Relaxed structures from a DFT study of the aqueous cleavage of the Al-N bond of AlCl2(H2O)-NHAl(OH)2(H2O) (a cluster model of AlN) by acid hydrolysis with H3O⁺; 3 further explicit waters, hydrolysis

They can include metastable forms and fragments. Learned potentials proposed many of the starting structures.

The reactants' complex (2 Al, 2 Cl, 16 H, 1 N and 8 O atoms, charge +1, singlet), relaxed in B3LYP-D4 in a continuum of water:
29
pbc="F F F"
O 1.434 1.796 -0.607
Al 0.66 0.167 -1.309
O 1.702 0.312 -2.705
O 1.204 -0.772 0.171
N -1.116 0.921 -1.123
Al -2.431 0.092 -0.029
O -0.219 -1.453 -1.998
Cl -1.97 0.547 2.047
Cl -4.397 0.845 -0.514
O 0.642 2.513 1.813
O 2.367 0.381 2.212
O -2.271 -1.628 -0.358
O -0.223 -2.753 1.071
H 1.162 2.138 0.294
H 1.626 -0.362 -3.392
H 1.662 -0.339 0.96
H 0.703 -1.587 0.503
H -1.512 0.951 -2.073
H 0.326 -2.24 -2.161
H -1.026 -1.742 -1.482
H -0.255 2.154 1.953
H -1.038 1.908 -0.854
H 0.608 3.442 2.088
H 2.247 -0.109 3.04
H 1.827 1.196 2.307
H 2.395 1.907 -0.685
H -3.057 -2.178 -0.49
H 0.007 -3.619 0.7
H -1.059 -2.486 0.618

The products' complex (2 Al, 2 Cl, 16 H, 1 N and 8 O atoms, charge +1, singlet), relaxed in B3LYP-D4 in a continuum of water:
29
pbc="F F F"
O 0.387 -0.416 3.005
Al -0.188 -0.605 1.326
O -0.665 -0.935 -0.52
O -0.037 1.286 0.894
N -2.149 -0.377 1.731
Al 1.765 1.069 -2.448
O 0.544 1.981 -1.559
Cl 3.749 1.859 -2.052
Cl 1.373 1.126 -4.583
O -0.439 -2.569 1.543
O 1.667 -0.932 0.774
O -2.003 0.94 -1.806
O 1.62 -0.579 -1.834
H -0.256 -0.207 3.692
H -1.307 -0.291 -0.944
H 0.222 1.577 -0.039
H 0.501 1.798 1.518
H -2.434 -0.942 2.537
H -2.774 -0.647 0.964
H 0.564 2.946 -1.637
H -2.381 0.593 1.963
H -0.412 -3.134 0.753
H 0.111 -3.001 2.217
H 2.338 -0.446 1.281
H 1.861 -0.791 -0.197
H -1.163 1.459 -1.812
H -2.628 1.47 -1.288
H 0.115 -0.929 -1.141
H 2.02 -1.303 -2.337
